Calculated properties

With PBEsol, we obtain for ordered Sn$_{0.25}$Ge$_{0.5}$Si$_{0.25}$O$_2$ [No. 10] (biaxial ε$_∥$ = +0.5%, (001) plane) a unit cell dimension a of 4.446 Å, a unit-cell parameter b of 2.938 Å, a c lattice constant of 8.937 Å, a mass per unit volume of 5.975 g/cm³, an average nearest-neighbor distance ⟨d$_{NN}$⟩ of 1.869 Å and a minimum distance from Si to its nearest neighbors of 1.782 Å.
Calculations on LaBi$_2$FeO$_6$ [No. 146] (at 10 GPa) with r2SCAN yield a highest spin magnetic moment among all atomic sites of 4.064 μ_B.